Computed values

Compound; Symmetry; Functional; Mean distance from Co to its 6 nearest neighbours [Å]
YCoNi4; Cmmm, #65; PBEsol; 2.378